Simulation summary

perovskite SrTiO₃:Hf (1 Hf_Ti per 4 f.u.), epitaxial (110) film, +2% in-plane biaxial strain, P1 symmetry, axes apc ≤ bpc; LDA (remark: not checked against measurements; for one orientation of the dopants); lattice parameter along the a axis: 3.909 angstrom; unit cell parameter b: 3.913 angstrom; cell length c: 3.981 angstrom; volume per f.u.: 60.86 Å^3; average bond angle at anions shared by neighboring octahedra: 166.0 deg; maximum lattice angle deviation from 90°: 2.1 deg
Al₀.₇₅Sc₀.₂₅N in the flat-layer P6_3/mmc-type hexagonal structure (planarity imposed), 8.33% of cation sites occupied by Y, epitaxial constraint: wurtzite-phase (0001), biaxial strain +1%, single quasirandom configuration, Al₃₂Sc₁₂Y₄N₄₈; r²SCAN+rVV10 (remark: not checked against measurements); cell parameter a: 3.317 angstrom; c-axis length: 4.516 angstrom
layered hexagonal (held flat) GaN with Ge on 18.8% of the cation sites and compensating vacancies on 6.25% of the cation sites, stress-free, one quasi-random Ga36Ge9N48 cell; r2SCAN (remark: not checked against measurements); cell parameter a: 3.281 angstrom; c-axis length: 4.741 angstrom
rutile TiO2, (100) film clamped to the lattice of SnO2, space group Pnn2, the ideal rutile cell's axes; LDA (remark: not checked against measurements); lattice parameter along the a axis: 4.293 angstrom; unit cell parameter b: 4.724 angstrom; cell length c: 3.192 angstrom; volume per f.u.: 32.37 Å^3